Calculated properties

## Cu2ZnGeSe4(001) covered by Pb(100)
r2SCAN+rVV10 with HSE06 band edges results
remark: this method failed a lab check: a barrier's change between two metals on one substrate
electron barrier height: 0.13 eV
hole barrier height: 0.66 eV

## Sc3Pt on top of amorphous HfO2
DFT-r2SCAN results
remark: a learned potential made the glass; this method failed a lab check: effective work function on HfO₂
effective metal work function: 3.327 eV

## NbS on Si(110)
DFT-r2SCAN results
interface energy per unit area: 0.83 J/m²

## TiSe(10-10) on MgO(100)
r2SCAN+rVV10 results
remark: this method failed a lab check: work of separation
work of separation W_sep: 0.38 J/m²

## Cd(0001) deposited on NiSi(111)
r2SCAN+rVV10 results
work of separation W_sep: 1.61 J/m²
Wad (capped at 2γ_metal): 0.92 J/m²
contact angle: 0 degrees
interface distance d_int: 1.75 angstrom

## AlGaN2(0001) contacted by CrP2
DFT-r2SCAN results
interface energy per unit area: 1.81 J/m²

## Ge(110) contacted by ZrSi2
DFT-r2SCAN results
interface energy per unit area: 0.46 J/m²

## InP(100) contacted by SrGe
DFT-r2SCAN results
interface energy per unit area: -0.37 J/m²

## IrSn2 on β-Ga2O3(-201)
DFT-r2SCAN results
interface energy per unit area: 1.25 J/m²

## MgCu2 on GaAs(001)
DFT-r2SCAN results
interface energy per unit area: 0.45 J/m²

## tetragonal GeO2(110) on Ag3AsSe3(11-20)
r2SCAN+rVV10 with HSE06 band edges results
valence band offset ΔEv (positive if lower in Ag3AsSe3): -3.21 eV
conduction band offset ΔEc (positive if lower in Ag3AsSe3): -0.80 eV

## amorphous Ti0.9Sr0.1O1.9 on GaN
r2SCAN with hybrid band edges results
remark: a learned potential made the glass
valence band offset ΔEv (positive if lower in Ti0.9Sr0.1O1.9): 0.844 eV

## Cu host with Ca solute at T = 550 K
DFT-r2SCAN results
free energy of solute segregation to grain boundaries: -1.345 eV
strongest segregation energy: -1.507 eV
volume increase per atom of solute in solid solution: 14.247 Å³

## Si(110) contacted by ReSi, with segregated Ga
r2SCAN with HSE06 band edges results
remark: this method failed its lab check
electron barrier height: 0.60 eV
hole barrier height: 0.52 eV

## cubic GeTe(100) covered by NiAl(110)
r2SCAN+rVV10 with HSE06 band edges results
remark: this method failed a lab check: a barrier's change between two metals on one substrate
electron barrier height: 0.51 eV
hole barrier height: -0.23 eV

## RbErO2(0001) covered by hexagonal NbN(10-10)
r2SCAN+rVV10 with HSE06 band edges results
remark: this method failed a lab check: a barrier's change between two metals on one substrate; 4f levels left out
electron barrier height: 4.37 eV
hole barrier height: 0.72 eV

## Ca2V2O7(001) covered by Pt2B(10-10)
r2SCAN+rVV10 with HSE06 band edges results
remark: this method failed a lab check: a barrier's change between two metals on one substrate
electron barrier height: 0.74 eV
hole barrier height: 3.77 eV

## AlGa3N4(010) [wurtzite (11-20)] on InI(010)
r2SCAN+rVV10 with HSE06 band edges results
valence band offset ΔEv (positive if lower in InI): -1.52 eV
conduction band offset ΔEc (positive if lower in InI): 0.80 eV

## Pmmn Cu3Sn(100) on P63/mmc Cr2AlC(0001)
r2SCAN+rVV10 results
work of separation W_sep: 4.23 J/m²
shortest interfacial contact distance: 2.63 angstrom
Φ(Cu3Sn) − Φ(Cr2AlC): -0.03 eV

## Al(111) deposited on SnO2(110)
r2SCAN+rVV10 results
interface distance d_int: 1.51 angstrom

## 6H-SiC(0001) contacted by ScSb
r2SCAN with HSE06 band edges results
remark: this method failed its lab check
electron barrier height: 1.04 eV
hole barrier height: 1.87 eV

## amorphous Hf0.7Nb0.3O1.56N0.39 on GaN
r2SCAN with hybrid band edges results
remark: a learned potential made the glass; this method failed a lab check: barrier for electrons
conduction band offset ΔEc (positive if lower in GaN): 0.779 eV

## F-43m GaSb(110) on Pbca PdSe2(001)
r2SCAN+rVV10 results
work of separation W_sep: 0.26 J/m²
shortest interfacial contact distance: 2.93 angstrom
interface dipole potential: -0.32 eV

## amorphous Al0.8Ba0.2O1.4 on 4H-SiC
r2SCAN with hybrid band edges results
remark: a learned potential made the glass
valence band offset ΔEv (positive if lower in Al0.8Ba0.2O1.4): 2.953 eV